amorphous In-Ga-Zn oxide (In:Ga:Zn = 1:2:1), In atom (bonded to 5 O at 2.11 to 2.34 Å), defect-free, quenched sample 6 / LAK on r2SCAN geometries (remark: such values missed their lab check, which had only other elements; a learned potential made the glass) / quadrupole coupling C_Q of ¹¹⁵In 195 MHz
amorphous In$_2$O$_3$, In atom (bonded to 5 O and 1 H; to 6 O without the defect; 1.92 Å from the defect) at an O vacancy with one H 3.8 Å away (charge -1; as H on metal; the missing O was bonded to 3 In; the metals nearest to the vacant site are In at 1.8 Å, In at 1.9 Å, In at 2.2 Å, In at 3.5 Å and In at 3.5 Å) / HSE06 on r2SCAN geometries (remark: such values missed their lab check, which had only other elements; a learned potential made the glass; it may ionize in a larger cell; metals trap two of the electrons, and in HSE06 such forms are almost never as stable as charge +1) / quadrupole coupling C_Q of ¹¹⁵In -149 MHz
a-In–Ga–Zn–O with cation ratio In:Ga:Zn = 3:1:1, In atom (bonded to 6 O; 3.60 Å from the defect) at interstitial H (charge -1; as a hydroxyl; nearest metals Ga at 2.5 Å, In at 2.7 Å, Ga at 2.7 Å, In at 2.9 Å and Ga at 3.1 Å) / r2SCAN (remark: such values missed their lab check, which had only other elements; a learned potential made the glass; it may ionize in a larger cell; metals trap two of the electrons, and in HSE06 such forms are almost never as stable as charge +1; includes a lasting rearrangement of the glass) / quadrupole coupling C_Q of ¹¹⁵In -191 MHz / field-gradient asymmetry η 0.71
amorphous In-Ga oxide (In:Ga = 2:1), In atom (with a share of the trapped electrons; neighbours O at 2.11, 2.13, 2.24 and 2.34 Å; nearest metal Ga at 2.64 Å; 2.55 Å from the defect) at interstitial H (charge -1; as a hydroxyl; nearest metals In at 2.5 Å, Ga at 2.6 Å, In at 2.6 Å, In at 2.7 Å and In at 3.3 Å) / LAK on r2SCAN geometries (remark: such values missed their lab check, which had only other elements; a learned potential made the glass; metals trap two of the electrons, and in HSE06 such forms are almost never as stable as charge +1) / quadrupole coupling C_Q of ¹¹⁵In -246 MHz / field-gradient asymmetry η 0.36
a-In–Ga–Zn–O with cation ratio In:Ga:Zn = 10:1:1, In atom (bonded to 5 O; 3.89 Å from the defect) at an O vacancy with one H 3.6 Å away (charge -1; as H on metal; the missing O was bonded to 3 In and 1 Zn; the metals nearest to the vacant site are In at 1.7 Å, In at 2.0 Å, In at 2.3 Å, In at 3.5 Å and In at 3.9 Å) / r2SCAN (remark: such values missed their lab check, which had only other elements; a learned potential made the glass; it may ionize in a larger cell; metals trap two of the electrons, and in HSE06 such forms are almost never as stable as charge +1; the sign means little, as η is near 1) / quadrupole coupling C_Q of ¹¹⁵In 121 MHz / field-gradient asymmetry η 0.94
amorphous In-Ga oxide (In:Ga = 1:1), In atom (bonded to 6 O; to 5 O without the defect; 3.99 Å from the defect) at an O vacancy holding one H (charge -1; as H on metal; the missing O was bonded to 3 In and 1 Ga; nearest metals Ga at 1.7 Å, In at 2.0 Å, In at 2.4 Å, In at 2.7 Å and In at 2.9 Å) / r2SCAN (remark: such values missed their lab check, which had only other elements; a learned potential made the glass; the structure isn't a minimum in HSE06; it may ionize in a larger cell; metals trap two of the electrons, and in HSE06 such forms are almost never as stable as charge +1) / quadrupole coupling C_Q of ¹¹⁵In -283 MHz / field-gradient asymmetry η 0.73
amorphous indium zinc oxide with an atomic In:Zn ratio of 2:1, In atom (with a share of the trapped electrons; neighbours O at 2.09, 2.14, 2.17 and 2.31 Å; nearest metal In at 2.83 Å; 2.7 Å from the defect) at interstitial H (charge -1; as a hydroxyl; nearest metals Zn at 2.4 Å, In at 2.6 Å, In at 2.7 Å, Zn at 2.8 Å and In at 2.9 Å) / LAK on r2SCAN geometries (remark: such values missed their lab check, which had only other elements; a learned potential made the glass; it may ionize in a larger cell; metals trap two of the electrons, and in HSE06 such forms are almost never as stable as charge +1; includes a lasting rearrangement of the glass) / quadrupole coupling C_Q of ¹¹⁵In -128 MHz / field-gradient asymmetry η 0.79
amorphous In-Zn oxide (In:Zn = 1:1), In atom (bonded to 5 O; 3.19 Å from the defect) at interstitial H (charge -1; as a hydroxyl; nearest metals In at 2.2 Å, Zn at 2.3 Å, Zn at 2.3 Å, Zn at 2.5 Å and Zn at 2.8 Å) / HSE06 on r2SCAN geometries (remark: such values missed their lab check, which had only other elements; a learned potential made the glass; it may ionize in a larger cell; metals trap two of the electrons, and in HSE06 such forms are almost never as stable as charge +1) / quadrupole coupling C_Q of ¹¹⁵In -207 MHz